{"formula": "trigonal Sn4SeS7", "sg": "P3m1, No. 156", "case": "ultrathin sheet, 2 ML", "xc": "HSE06@PBE", "calculated smallest direct gap [eV]": 2.097}
{"formula": "ScZnInO4", "sg": "R3m", "case": "(11-20) surface, 3.4 Å film", "xc": "DFT-LDA", "calculated smallest direct gap [eV]": 2.163}